Computed values

We ran WC on platinum substituting for vanadium (12-fold site) in V5Se4 (I4/m) (1/15 substitution) and found that its DOS within ~0.4 eV of EF is 0.771 states/eV per atom.
When Mo2Cu3O9 (P-1) is calculated with HSE06, the unit-cell parameter a is 7.365 Å, the lattice parameter b is 8.060 Å and the unit-cell edge length c is 8.246 Å.
We ran optB88-vdW on RuYO4 (001) (P2_1/c) (10.8 Å thick) (remark: doubtful: it includes the strain energy of another functional's geometry) and found that its surface energy σ is 1.38 J/m2.
We ran PET-MAD-S 1.6 (machine-learned potential) on Ag4C4N4Te3S (Pm) and found that its E_form is 0.30 eV/atom.
We ran r²SCAN+SOC on Pd3Pt4 (100) (Immm) (6.9 Å thick) and found that its workfunction is 4.85 eV.
We ran optB86b-vdW on calcium substituting for yttrium in 2H-CuYO2 (1/8 substitution) and found that its calculated widest DOS gap near the Fermi level EF is 2.829 eV and its calculated energy of the lowest unoccupied state relative to the highest occupied state is 0.000 eV. When undoped CuYO2 (phase not stated) is measured, the optical gap is 3.5 eV.
We ran HSE06 on a film with its surfaces parallel to the (110) planes of BiRu2Sc (thickness ~9 Å, Cu replacing the outermost Ru atoms) and found that its workfunction is 4.04 eV.
We ran r²SCAN+rVV10 on tellurium substituting for magnesium in geikielite (TiMgO3) (R-3) (1/8 substitution) and found that its energy of substitution is 8.89 eV.
We ran r²SCAN on lutetium substituting for strontium in scheelite WSrO4 (25% Lu-doped) and found that its net magnetic moment of the simulation cell (spin only) is 1 μB.
When AlPt2Ba2 (11-20) (R-3m) (8.7 Å thick) is calculated with r²SCAN+SOC, the DOS within ~0.2 eV of EF is 0.695 states/eV per atom.
We ran HSE06 on Pb substituting for Sb in Ti6VSb2 (P-62m) (1 in 6) and found that its DOS within ~0.4 eV of EF is 0.680 states/eV per atom.
We ran HISS on CoAsTe (001) (P2_13) (8.9 Å thick) and found that its calculated Eg^dir is 1.364 eV.
When Pd3Au4 (Immm) is calculated with LDA (remark: doubtful: it includes the strain energy of another functional's geometry), the E_form is -0.06 eV/atom.
When Zn3Cd2MgTe6 (Pm) is calculated with HSE06, the calculated widest DOS gap near the Fermi level EF is 1.859 eV and the calculated energy of the lowest unoccupied state relative to the highest occupied state is 1.859 eV.
When a nanosheet of HgPH3 (P2_1/m) (3L) is calculated with HSE06, the ionization potential (IP) is 4.96 eV.
When Mn3B2 (P4/mbm) is calculated with AM05 (remark: doubtful: it includes the strain energy of another functional's geometry), the E_form is -0.47 eV/atom.
When Zn4VTi (110) (P4/mmm) (7.7 Å thick) is calculated with r²SCAN (remark: doubtful), the total magnetic moment per atom is 0.24 μ_B/atom.
When tantalum substituting for zirconium in SnTiZr (P4/nmm) (1/8 substitution) is calculated with r²SCAN, the energy of substitution is 1.52 eV.
We ran BLYP on MgCd2Zn2Se5 (R3m) and found that its conduction-band effective mass is 0.10 m0.
When NaCl-type AmP is calculated with HISS, the total magnetic moment per atom is 3.00 μ_B/atom.
When GeSi5 (100) (Pmn2_1) (7.7-Å-thick slab passivated with hydrogen) is calculated with HSE06, the nucleus-to-nucleus film thickness excluding hydrogen atoms is 5.834 Å and the minimum pair distance r_min (H atoms omitted) is 2.340 Å.
When RbCl3 (100) (P-1) (16.5 Å thick) is calculated with HSE06, the electron affinity is 3.90 eV.
We ran HSE06 on Zr substituting for Hf in LuScHfO5 (Cmc21) (1 in 4) and found that its unit-cell parameter a is 3.972 Å, its lattice parameter b is 10.56 Å, its unit-cell edge length c is 10.80 Å, its ⟨d⟩ from the doped site to its 6 NNs is 2.108 Å and its volume change per atom is 0.125 %.
When a neutral missing antimony atom (next to 6 Ba and 1 Y) in YBa3Sb3 (C2/c) (supercell of 28 atoms) is calculated with r²SCAN+SOC, the calculated widest DOS gap near the Fermi level EF is 0.366 eV and the calculated energy of the lowest unoccupied state relative to the highest occupied state is 0.000 eV.
When a neutral Zn vacancy (site 4 of 5) in Zn8S4Se3Te (Pmm2) (32-atom cell) is calculated with r²SCAN+rVV10 (remark: doubtful: the moment doesn't fit the electron count, so bands are partly filled on this k-mesh), the net magnetic moment of the simulation cell (spin only) is 1.426 μB and the largest local magnetic moment (spin contribution) is 0.301 μB.
We ran r²SCAN on a (110) film of Sc2ZrZn (about 9 Å thick (on the ordered crystal's own axes), with Al for the outermost Sc) (remark: doubtful) and found that its DOS within ~0.2 eV of EF is 0.581 states/eV per atom.
When a neutral missing palladium atom in PdIr2Zr (P4/mmm) (supercell of 32 atoms) is calculated with r²SCAN-L, the DOS within ~0.4 eV of EF is 0.769 states/eV per atom.
When AgNbSe3 (Cmcm) is calculated with PBEsol, the bulk modulus B0 is 80 GPa.
When WNbGe2Si2 (100) (C2/m) (12.2 Å thick) is calculated with optB88-vdW (remark: doubtful: it includes the strain energy of another functional's geometry), the surface energy σ is 1.60 J/m2.
We ran PBEsol on InGaAs2 (P-4m2) and found that its E_form is -0.24 eV/atom.
When AuYSi (Pnma) is calculated with PBEsol (remark: without LO-TO splitting), the highest phonon wavenumber at q = 0 (without LO–TO splitting) is 326 cm^-1.
When Cs3BAs2 (C2/c) is calculated with PET-OMat-S (machine-learned potential), the bulk modulus B0 is 12 GPa.